DFT results

Within rev-vdW-DF2 on r²SCAN+rVV10 geometries, the reaction Si-Si + HBr → Si-Br + H-Si of one molecule with one Si-Si bond in a-SiOₓ (x = 1.75, Si₄₀O₇₀ model) (at one 2.38 Å bond picked as typical, with the attacked Si bonded to 3 O and 1 Si, and the leaving Si to 3 O and 1 Si at angles of 107°, 108° and 118° to the bond) (remark: not checked against measurements; the glass is a bond-switching model) is found to have an energy of the molecule beside the bond before it reacts (relative to the free gas and the empty glass) of 0.19 eV.
Within PW6B95-D3(BJ)//ωB97X-D3(BJ), the bimolecular gas-phase exchange TaH₃F₂ + AlH₃ → TaH₄F + AlH₂F (remark: not checked against measurements) is found to have a reaction enthalpy at 298 K of 45.0 kJ/mol.
Within DFT (r2SCAN), an In atom (with a share of the trapped electrons; neighbours O at 2.09, 2.12 and 2.22 Å; nearest metal Ga at 2.74 Å; 1.74 Å from the defect) at an O vacancy with one H 3.6 Å away (charge -1; as H on metal; the missing O was bonded to 3 In; the metals nearest to the vacant site are Ga at 1.7 Å, In at 1.7 Å, In at 2.3 Å, In at 3.1 Å and In at 3.1 Å) in amorphous In-Ga-Zn-O (In:Ga:Zn = 3:1:1) (remark: not checked against measurements; a learned potential made the glass; it may ionize in a larger cell; metals trap two of the electrons, and in HSE06 such forms are almost never as stable as charge +1; without the cell's charged background, about 0.2 eV higher per unit of positive charge; with the core hole its sign may differ) is found to have an initial-state In 1s binding-energy shift (relative to its element's mean in the defect-free film) of 0.18 eV and an initial-state In 1s binding-energy shift (relative to the same atom without the defect) of 0.15 eV.
Within hybrid DFT (HSE06), Ti_{Hf}–Zr_{Hf} in monoclinic hafnium oxide (P2₁/c) (charge -1, spin 1/2, about C1 symmetry, nucleus: O with 2 Hf at 2.00 to 2.09 Å and 1 Ti at 2.05 Å, 2.05 Å from the atom with the most spin) is found to have a principal ¹⁷O hyperfine value (smallest in size) of 0.07 MHz, a principal ¹⁷O hyperfine value (middle in size) of 6.18 MHz, a principal ¹⁷O hyperfine value (largest in size) of 6.88 MHz and a core-polarization part of the isotropic ¹⁷O hyperfine coupling of 0.32 MHz.